| crystal | space group | system | functional | remark | result |
|---|---|---|---|---|---|
| monoclinic Cu2NiCo | Cm | substitutional aluminum on the cobalt site (AlCo) (next to 2 Co, 5 Cu and 5 Ni), substituted fraction x = 1/6 | DFT (PBE) | - | D(E) averaged from about 0.4 eV below to about 0.4 eV above E_F 0.936 states/eV per atom; spin polarization around the Fermi energy -53.75 %; net spin magnetisation per cell 9.572 μ_B; largest atomic spin magnetic moment 1.604 μ_B |
| TiWRuCu | P4mm | (110) surface, 8.8 Å film | DFT (PBEsol) | - | surface energy per unit area 2.2 J/m^2 |
| monoclinic ordered Hg0.2Mg0.8S | Cm | substitutional phosphorus on the sulfur site (PS) (site 2 of 5), substituted fraction x = 1/15 | LAK | doubtful: the moment doesn't fit the electron count, so bands are partly filled on this k-mesh | net spin magnetisation per cell 0.556 μ_B; largest atomic spin magnetic moment 0.112 μ_B |
| wurtzite tin carbide | - | neutral vacant tin site (VSn), 36-atom host supercell, Sn-rich regime | PET-OMat-S (machine-learned potential) | - | energy of formation 6.1 eV |